Calculated properties

PBEsol on r2SCAN+rVV10 geometries predicts that perovskite SrZrO3 with 1 Sr for Zr and 1 O vacancy in 8 formula units (lowest arrangement found, stress-free, space group P1, pseudocubic axes a ≤ b ≤ c) (remark: this method missed its lab check) has an a-axis high-frequency permittivity ε_∞ of 4.48, an ε_∞ along b of 4.48 and a high-frequency relative permittivity parallel to the c axis of 4.45.

DFT (LDA) gives a (110) SrTiO₃/SrZrO₃ perovskite SL (1 and 3 cation planes in turn, stress-free, space group P21, pseudocubic axes a ≤ b) (remark: the same calculation in PBEsol on the r2SCAN+rVV10 structure missed its lab check) an a-axis high-frequency permittivity ε_∞ of 4.94, an ε_∞ along b of 4.93 and a high-frequency relative permittivity parallel to the c axis of 4.77.

PBEsol on r2SCAN+rVV10 geometries gives Ba/Hf co-doped SrTiO₃ perovskite (4 Ba replacing Sr and 4 Hf replacing Ti per 8 f.u.) (one quasi-random cell, stress-free, space group Cc, pseudocubic axes a ≤ b ≤ c) (remark: this method missed its lab check) an a-axis high-frequency permittivity ε_∞ of 5.18, an ε_∞ along b of 5.16 and a high-frequency relative permittivity parallel to the c axis of 5.16.

PBEsol on r2SCAN+rVV10 geometries predicts that a perovskite (BaZrO₃)_8 cell with 1 H inserted interstitially and In occupying 1 of the Zr positions (lowest arrangement found, stress-free, space group Pm, pseudocubic axes a ≤ b ≤ c) (remark: this method missed its lab check) has an a-axis high-frequency permittivity ε_∞ of 4.83, an ε_∞ along b of 4.78 and a high-frequency relative permittivity parallel to the c axis of 4.87.